Simulation summary

compound	space group	case	functional	remark	result
amorphous oxide with a metal composition of In:Ga:Zn = 2:1:1	-	H atom (neighbours Ga at 1.78 Å (which has 4 O), In at 2.03 Å (5 O); nearest O at 2.40 and 2.59 Å) at interstitial H (charge -1; as H on metal; nearest metals Ga at 1.8 Å, In at 2.0 Å, Zn at 2.5 Å, In at 3.1 Å and Ga at 3.2 Å)	HSE06 on r2SCAN geometries	such values missed their lab check, which had only other elements; a learned potential made the glass; usually not the lowest form at this charge	²H quadrupole coupling C_Q (eQV_zz/h) 0.034 MHz; ηQ 0.69
Cl-elimination step cyclo[C(CH2CH3)(SiCl2)CHCHCHCH]* → cyclo[C(CH2CH3)(SiCl)CHCHCHCH]* + Cl* on a NiSi(111) slab with Ni/Si termination	-	-	r2SCAN+rVV10//rev-vdW-DF2	not checked against measurements; the surface itself rearranges	energy of reaction with all species adsorbed separately -0.68 eV
clean Cu(100)	-	ordered monolayer of the thiol C12H26S (R-SH → RS* + ½ H2, R = dodecyl), molecular coverage 4.51 nm⁻², 2 per periodic cell	rev-vdW-DF2	without the metal adatoms that real thiolates bind	no. of gauche bonds in tails 0 per cell; number of adsorbate–surface bonds averaged over the molecules 4 per molecule; bond length ⟨r(S_mol–Cu_surf)⟩ 2.35 Å
regular Al-O bond near the interface of Al2O3 on Al0.25Ga0.75N(0001)	-	1.6 Å into the amorphous Al2O3 from interface 1, the Ga face, (0001), of Al0.25Ga0.75N against Al2O3, total charge 0, reaction: among the atoms of Al-O + HF, a step that breaks O-Al, Al-F, O-H and Al-F and forms O-H, O-Al, Al-F and Al-F	r2SCAN	one path at one site in one model; a more direct path may be much lower; not checked against measurements	energy of the transition state with respect to the neutral site plus free HF 1.40 eV
PtSi	Pnma, #62	freestanding 0.86-nm-diameter nanowire oriented along the [010] direction, 14 atoms per unit cell, composition Pt7Si7	r2SCAN	partly reconstructed from the ideal cut	average bond length change upon relaxation from the ideal cut 1.3 %; largest center-to-center distance between atoms across the nanowire 7.5 Å
amorphous oxide with a metal composition of In:Ga:Zn = 4:2:3	-	24 Zn atoms, pristine, quenched model 5	r2SCAN	such values missed their lab check; a learned potential made the glass	mean abs(C_Q) of Zn-67 over all sites 20.6 MHz; mean absolute ⁶⁷Zn C_Q of the 19 ZnO4 sites 21.1 MHz; mean absolute ⁶⁷Zn C_Q of the 5 ZnO5 sites 19.0 MHz
gas-phase dissociative ionization e⁻ + CuCp(PH3) → CuCp + PH3⁺ + 2 e⁻	-	-	B2GP-PLYP-D3(BJ)//ωB97X-D3(BJ)	not checked against measurements	thermodynamic energy threshold E_thr at 0 K 11.63 eV
AuAl2	Fm-3m	N trapped at a vacancy of Al, N next to 4 Al, one Au atom moved from its own site to a site of Al, including the vacancy's formation, N taken from NH3 with release of H2, removed Al referred to the pure element	r2SCAN	not checked against measurements	solution energy without ZPE correction 2.94 eV; E_sol (with ZPE) 2.51 eV